Calculations on the dissociation step *Ru(C2H5)(CO)2 → *Ru(CO)2 + *C2H5 on the (10-11) facet of Ru with optB88-vdW//rev-vdW-DF2 (remark: the same calculation in rev-vdW-DF2 missed its lab check; the barrier may be far too high, as the path may not begin at the reactant's lowest pose) yield an activation barrier from the adsorbed reactant of 0.52 eV.